* wurtzite gallium mononitride (P63mc), Fe_i defect, charge +1, 3 unpaired electrons: HSE Fe–Ga distance (4th to 6th nearest Ga atoms) 2.52 angstrom, bond-stretching force constant k between Fe and its 4th through 6th closest Ga atoms 4.0 eV/Å²